K2Sn2SbAs (Pmc21) by HSE06 with spin-orbit coupling => Rashba parameter at the conduction band minimum (HSE06) 1.01 eV Å, fraction of the CBM spin texture along a single axis (HSE06) 52 %, HSE06 overall share of conduction-band-edge spins along a single axis 52 %, ΔE_valley (VBM, HSE06) 0.000 meV, HSE06+SOC band gap indirectness (E_dir − Eg) 0.05 eV